Calculated properties

formula & system & method & remark & result \\
\hline
a shorted capacitor of polar (Pca21) Hf0.5Zr0.5O2 (111) between Ru(0001) electrodes & 6 cation planes thick, ordered alloy, hcp Ru strained to fit the film, abrupt single-domain model, polarization counted from cubic fluorite, with Mo in place of all the outermost cations and 1 O added for each outermost cation at its top interface, polarized toward the top interface, at the interface that the polarization points away from & r2SCAN+rVV10 & not checked against measurements; the film became distorted at an interface & areal density of contacts between hafnium in the film and ruthenium in the electrode 15.5 per nm²; minimum Hf(film)–Ru(electrode) interatomic distance d_min 3.01 Å; average contact length d_avg from hafnium in the film to ruthenium in the electrode 3.43 Å \\
zinc blende Si0.5Ge0.5 & (V_{Ge}–V_{Ge}) defect complex, atomically ordered alloy, net magnetization 1 μB/cell (q = -1), 0 μB/cell (q = -2) & HISS & the same atoms are lower as another defect & configuration coordinate displacement ΔQ for the -1/-2 transition 3.34 amu^½ Å; largest single-atom relaxation between charge states -1 and -2 0.35 Å \\
clean GaN(10-10) & ordered monolayer of the phosphonic acid C18H39O3P (R-PO(OH)2 → RPO3H* + H*, R = octadecyl, H* on a surface anion), Γ = 2.43 molecules nm⁻², 2/cell & rev-vdW-DF2 & not checked against measurements; protons moved, so the layer isn't quite the equation's product & SAM formation energy per molecule vs the unfunctionalized surface and gas-phase precursor (negative if exothermic) -6.41 eV; monolayer formation energy per unit area from the uncoated surface and the gas (negative if favourable) -15.6 eV/nm² \\
interstitial Pd in amorphous Si3N4 & lowest-energy site per supercell, averaged over supercells & r2SCAN+rVV10 on r2SCAN geometries & not checked against measurements; a learned potential made the glass; the guest binds to a flaw of the glass in some cells; charge or spin leaves the guest in some cells & (1-/0) thermodynamic transition level above the valence band edge 2.27 eV \\
amorphous GaZnO_x (Ga/Zn = 1/5) & O atom (bonded to 4 Zn; 3.38 Å from the defect) at an O vacancy (charge 0; the missing O was bonded to 1 Ga and 2 Zn; nearest metals Ga at 1.5 Å, Zn at 1.5 Å, Zn at 1.8 Å, Ga at 3.1 Å and Zn at 3.2 Å) & DFT (r2SCAN) & such values missed their lab check; a learned potential made the glass & ¹⁷O quadrupole coupling constant (C_Q) -2.69 MHz; quadrupole asymmetry parameter η 0.70 \\
interstitial nitrogen close to the interface of SiO2 with the (001) face of silicon (model 2) & 1.3 Å from interface 1 into the Si, q = +1: bonded to 3 Si, q = -1: bonded to 3 Si & hybrid DFT (HSE06) & one site in one model; a metastable level; includes a wider rearrangement of the stack; the defect moves or rebonds away from this site; this method missed its lab check; includes rebonding & vertical trap level ET − EV(Si) for charge 0 → +1 0.07 eV; relaxation energy after the vertical transition from charge 0 to +1 0.78 eV; configuration coordinate displacement ΔQ for the +1/0 transition 17.8 amu^½ Å \\
dissociation of adsorbed Ta(CH3O)4(NH3) to adsorbed Ta(CH3O)4 and NH3 on N-terminated ε-TaN(10-11) & - & RPBE//rev-vdW-DF2 & - & barrier height from the adsorbed reactant to the transition state 0.51 eV \\
4H-carborundum & (C_{Si}–Cl_{C}) defect complex, 4H polytype, charge 0, spin 1/2, on the hexagonal site of C and the quasi-cubic site of Si, about Cs symmetry, nucleus: Si with 4 C at 1.88 to 1.91 Å and 1 Si at 2.65 Å, 2.65 Å from the atom with the most spin, mean of 2 alike & PBEsol on HSE06 geometries & - & integrated spin magnetization in the atom's Voronoi volume 0.052 electrons \\
MgAl2O4 with an amorphous structure & one H2O molecule, at the minimum-energy site of one simulation cell, centre 1.85 Å from the closest atom of the guest-free glass, closest contact H···O = 1.48 Å & rev-vdW-DF2 on r2SCAN+rVV10 geometries & not checked against measurements; a learned potential made the glass; bonds of the glass change; for the intact gas, which may also react with the glass & energy of solution from the gas phase (negative if energetically favourable) -0.07 eV \\
zinc(II) oxide & (Ag_{Zn}–Li_{Zn}) defect complex, charge 0, spin 1, about Cs symmetry, nucleus: Zn with 4 O at 1.96 to 1.98 Å, 3.28 Å from the atom with the most spin, mean of 2 alike & PBEsol on HSE06 geometries & the isotropic part lacks core polarization & isotropic hyperfine coupling constant of ⁶⁷Zn -5.33 MHz; ⁶⁷Zn anisotropic hyperfine constant b (A∥ = a + 2b) -0.75 MHz \\
H-saturated Si(100)-2×1 (two H per dimer, one on each Si) & reaction Si-H* + SiH2(NMe2)2 → Si-SiH2(NMe2)* + HNMe2 (ligand exchange on a hydrogen-ended surface), calculated in a cell of 1.18 square nanometers & r2SCAN+rVV10 & its k-points omit Γ, so the gap may be too wide & post-reaction slab LUMO (vs. vacuum, any volatile product removed) -3.30 eV \\
gaseous Mg(OH)(OtBu) & name: (tert-butoxo)(hydroxo)magnesium & CCSD(T)//ωB97X-D3(BJ) & not checked against measurements & ionisation energy (vertical) 9.46 eV; adiabatic ionisation energy 8.96 eV; adiabatic electron affinity 0.38 eV; VDE of the anion 1.21 eV \\